DFT results

* amorphous form of InGaZnO₄, In atom (neighbours O at 2.08, 2.10, 2.11, 2.17, 2.24 and 2.31 Å; nearest metal Ga at 3.09 Å; 4.02 Å from the defect) at an O vacancy (charge +1; the missing O was bonded to 2 In and 1 Ga; nearest metals In at 2.1 Å, In at 2.2 Å, Ga at 3.0 Å, In at 3.2 Å and Ga at 3.5 Å): DFT-r2SCAN (remark: not checked against measurements; a learned potential made the glass; it may ionize in a larger cell; this method's Ga and In couplings were 30 to 70% too small in two measured radicals; the isotropic part lacks core polarization; this form is never the stable one in HSE06) isotropic hyperfine interaction with the indium-115 nucleus 105 MHz, smallest-magnitude principal value of the ¹¹⁵In hyperfine tensor 103 MHz, middle eigenvalue of the In-115 hyperfine matrix (ordered by magnitude) 103 MHz, strongest principal hyperfine coupling to the indium-115 nucleus 110 MHz